tetragonal Zr2HfCN2 [I4/mmm], Si incorporated on the C sublattice (Si_C), on 1 of 5 sublattice sites by r²SCAN → density of states within about 0.4 eV of the Fermi level 0.265 states/eV per atom
Ir2Rh, (001) film, about 11 Å thick, with Ag for the outermost Rh by HSEsol → density of states within about 0.2 eV of the Fermi level 0.883 states/eV per atom